Computed values

With DFT-LDA, we obtain for Li5GaN2Te (P4/mmm) an energy of formation of -0.62 eV per atom. Calculations on diaspore (HAlO<sub>2</sub>) with revPBE (remark: doubtful: it includes the strain energy of another functional's geometry) yield an energy of formation of -2.12 eV per atom. In experiments on it, the formation enthalpy is -999.4 kJ/mol (diaspore, 298.15 K). With DFT (PBEsol), we obtain for Pb<sub>2</sub>MgSeTe<sub>2</sub> (No. 164) (remark: doubtful: it includes the strain energy of another functional's geometry) an energy of formation of -0.55 eV per atom. Calculations on SrPbZr<sub>2</sub>O<sub>6</sub> (No. 123) with r²SCAN+rVV10 yield an energy of formation of -3.21 eV per atom.